First-principles data

Formula	Space group	Method	Remark	Ho spin moment [Bohr magnetons]	expt.
hcp holmium	P6_3/mmc	HSE06	4f moments left out	0.38	ordered moment 9.5 μB (hexagonal, for Ho, neutron diffraction)